{"compound": "ZnO0.978Te0.022", "space_group": "F-43m", "system": "random alloy", "method": "HSE06", "calculated energy gap [eV]": 1.76}
{"compound": "Cu3AsS3Se", "space_group": "I-42m", "system": "statistically disordered mixed crystal", "method": "HSE06", "calculated energy gap [eV]": 0.43}